Computed values

[r2SCAN] Dy3Rh3Ga8 (#71): mean Bader charge (Dy) = 1.58 e, mean Bader charge (Rh) = -0.96 e, mean Bader charge (Ga) = -0.23 e
[r2SCAN] Mg4NiGa3 (Pmm2): mean Bader basin volume (Mg) = 6.9 Å³, mean Bader basin volume (Ni) = 26.9 Å³, mean Bader basin volume (Ga) = 29.2 Å³
[r2SCAN] LaNi4In6 (#121): states at the Fermi level per eV per atom of its element (La 5d) = 0.40, states at the Fermi level per eV per atom of its element (La 4f) = 0.026, states at the Fermi level per eV per atom of its element (Ni 3d) = 0.45, states at the Fermi level per eV per atom of its element (In 5s) = 0.016, states at the Fermi level per eV per atom of its element (In 5p) = 0.18
[r2SCAN] Nb3VIr4 (#10), Ir-193 Mossbauer data: mean isomer shift against Ir metal = 1.14 mm/s
[r2SCAN] cesium hexafluorostannate(IV) (#164): hole mass (in the ab plane) = 40 m_e, hole mass (along c) = 46 m_e
[r2SCAN+rVV10 shifted to the HSE06 gap] SrErInBr6 (P-31c) (remark: 4f levels left out): onset of direct absorption at 1 per μm = 4.13 eV, calculated onset above band gap = 0.24 eV, onset of direct absorption at 10 per μm = 4.34 eV, direct absorption at 589 nm = 0.00 per μm, efficiency of an ideal solar cell 0.5 μm thick by direct absorption = 0.0 %
[r2SCAN] Sc3Ni2Ga3 (P-62m): resistivity times mean free path along worst axis = 25.8 ×10⁻¹⁶ Ω m²
[r2SCAN] vanadium trifluoride oxide (#29): r2SCAN gap without the coupling = 3.45 eV
[r2SCAN+rVV10] Ac6AsP5 (C2/m): mean Bader charge (Ac) = 1.87 e, mean Bader charge (As) = -1.82 e, mean Bader charge (P) = -1.88 e
[r2SCAN] Lu2CoGe2 (#12): states at the Fermi level = 0.47 per eV per atom
[r2SCAN] V3Fe (#223): volume = 12.5 Å³/atom
[r2SCAN] Pb2CdPuO6 (C2/m): hole mass (at 5° from a) = 12 m_e, hole mass (along b) = 24 m_e, hole mass (at 5° from the normal to the ab plane) = 41 m_e
[r2SCAN] Zr2Ir2BiAs (#6): electron mass (at 4° from c) = 0.12 m_e, electron mass (across that direction) = 0.11 m_e
[r2SCAN] HoNiP (#194): unscreened plasma energy of free electrons = 3.64 eV, least unscreened plasma energy over polarisations = 3.15 eV, lowest plasmon = 17.68 eV, plasmonic quality −ε1/ε2 at 633 nm = 0.13, sunlight absorbed by an opaque piece = 54 %, daylight through a 10 nm film = 42 %
[r2SCAN+rVV10] CaGeBi (#63): unscreened plasma energy of free electrons = 3.99 eV, least unscreened plasma energy over polarisations = 3.36 eV, lowest plasmon = 13.60 eV, plasmonic quality −ε1/ε2 at 633 nm = 0.37, sunlight absorbed by an opaque piece = 39 %, daylight through a 10 nm film = 32 %
[r2SCAN] Ta6NiAl2 (#189): unscreened plasma energy of free electrons = 3.18 eV, least unscreened plasma energy over polarisations = 1.62 eV, lowest plasmon = 20.14 eV, sunlight absorbed by an opaque piece = 43 %, daylight through a 10 nm film = 18 %, width of hyperbolic range = 0.00 eV
[r2SCAN] Sc2TiRh5B2 (#127): quadrupole coupling size (Ti) = 3.11 MHz, highest NQR line (Ti) = 0.666 MHz, field gradient Vzz (B) = -0.26 ×10²¹ V/m², field gradient's asymmetry (B) = 0.27, quadrupole coupling size (B) = 0.256 MHz, highest NQR line (B) = 0.130 MHz
[r2SCAN] protactinium(IV) oxide (#225): mean interband ε2 from 800 to 2500 nm = 16
[r2SCAN+U+rVV10] K3Na3VBr8 (R-3m): mean spins with what they induce (V) = 3 μB
[r2SCAN] Zr2InGa2 (#127): formation energy = -0.58 eV/atom
[r2SCAN] UPdGe (Pnma): mean Bader basin volume (U) = 21.1 Å³, mean Bader basin volume (Pd) = 20.0 Å³, mean Bader basin volume (Ge) = 19.4 Å³
[r2SCAN] Pa4CmO10 (#166): sizes of spin moments (with spin-orbit coupling, Pa) = 0.31 μB, sizes of spin moments (with spin-orbit coupling, Cm) = 6.28 μB
[r2SCAN] Ca2Rh5Ga4 (#69): interband ε2 (3 eV) = 8.8, interband ε2 (5 eV) = 4.9
[r2SCAN+U] AgNi2GaF8 (#65): electrons per atom (filled shells, Ga 4p) = 0.5, band centre from the valence band top (filled shells, Ga 4p) = -7.05 eV, electrons per atom (filled shells, F 2p) = 5.7, band centre from the valence band top (filled shells, F 2p) = -5.51 eV